First-principles data

With HSE06, we obtain for germanium replacing nitrogen in β-trisilicon tetranitride (charge +2, spin 1/2, on the N site with 3 Si at a mean 1.73 Å, about C1 symmetry, nucleus: N with 3 Si at 1.70 to 1.75 Å, 2.83 Å from the atom with the most spin) (remark: this charge is never the stable one) a ¹⁴N isotropic hyperfine coupling constant of 15.4 MHz, a ¹⁴N anisotropic hyperfine constant b (A∥ = a + 2b) of 5.64 MHz, an e²Qq/h (¹⁴N) of -1.80 MHz, a η of 0.23, an atomic spin population (Voronoi partitioning) of 0.101 electrons and a s-orbital spin population in the atom's PAW sphere of 0.006 electrons.
Calculations on antisite gallium on the nitrogen sublattice in wurtzite gallium mononitride (space group P6_3mc, #186) (charge +2, spin 1, about C3v symmetry, nucleus: N with 4 Ga at 1.89 to 2.00 Å, 3.15 Å from the atom with the most spin, mean of 3 alike) with PBEsol on HSE06 geometries yield a ¹⁴N isotropic hyperfine coupling constant of 1.39 MHz, a ¹⁴N anisotropic hyperfine constant b (A∥ = a + 2b) of 0.30 MHz, an e²Qq/h (¹⁴N) of -0.63 MHz and an atomic spin population (Voronoi partitioning) of 0.014 electrons.